Calculated properties

formula, system, functional, remark, "core-level W 4f7/2 binding energy (from the Fermi level, calibrated to one measured line) [eV]", core-level W 4f7/2 binding-energy shift (relative to the substrate's own line) [eV]
bare W(110), "surface W atom (bonded to H and 10 W; level with the adsorbate-free surface's top heavy atom; one of 2 alike) beside reacted SiH4 (split into SiH3 (on W) and H (on W)), coverage 0.88 per nm²", PBEsol ΔSCF on r²SCAN+rVV10 geometries, "its lab check passed, but had no case like this; other products may be lower", 31.19, -0.20